First-principles data

Calculations on Li2O (space group No. 224) with PBE yield a theoretical density of 1.371 g/cm³, a mean NN distance of 1.805 Å, an a of 4.168 Å and an average nearest-neighbor distance at the 2-coordinate Li site of 1.805 Å. When Li2O (CaF2 type, Fm-3m) is measured, the density is 2.013 g/cm³.

With PBEsol, we obtain for Hf2N2S (space group No. 164) a theoretical density of 9.982 g/cm³, a mean NN distance of 2.235 Å, an a of 3.553 Å, a c of 6.345 Å and a d_min(Hf–any atom) of 2.098 Å.

With PBE, we obtain for YGa3O6 (space group R3) a theoretical density of 5.907 g/cm³, a mean NN distance of 1.984 Å, an a of 5.249 Å, a c of 13.93 Å and an average nearest-neighbor distance at the 6-coordinate Y site of 2.289 Å.

Calculations on PbAl2ZrO6 (space group No. 123) with r²SCAN yield a theoretical density of 7.319 g/cm³, a mean NN distance of 1.986 Å, an a of 3.694 Å, a c of 7.453 Å and an average nearest-neighbor distance at the 12-coordinate Zr site of 2.501 Å.

With PBEsol, we obtain for MgGeSSe (space group R3m) a theoretical density of 4.338 g/cm³, a mean NN distance of 2.667 Å, an a of 3.837 Å, a c of 18.73 Å and an average nearest-neighbor distance at the 6-coordinate Ge site of 2.743 Å.

With PBEsol, we obtain for B1 NbC a theoretical density of 7.915 g/cm³, a mean NN distance of 2.224 Å, an a of 4.449 Å and an average nearest-neighbor distance at the 6-coordinate Nb site of 2.224 Å. Experimentally, it has a density of 7.82 g/cm³ (cubic, theoretical (fully dense)) and a = 4.47 Å (fcc, 298 K).

With PBEsol, we obtain for B20 CoSi (space group P213) (+2.4% biaxial strain in the (001) plane) a theoretical density of 6.646 g/cm³, a mean NN distance of 2.291 Å, a smallest first-neighbour distance of cobalt of 2.291 Å, a maximum first-shell Co–neighbour separation r_max of 2.744 Å and a strain perpendicular to the (001) plane of -1.713 %. In the lab, unstrained CoSi (P213) shows a density of 6.582 g/cm³ (X-ray).

Calculations on Nb4ZnPbC2 (space group P-6m2) with PBE yield a theoretical density of 8.873 g/cm³, a mean NN distance of 2.385 Å, an a of 3.214 Å, a c of 13.97 Å and an average nearest-neighbor distance at the 3-coordinate Nb site of 2.189 Å.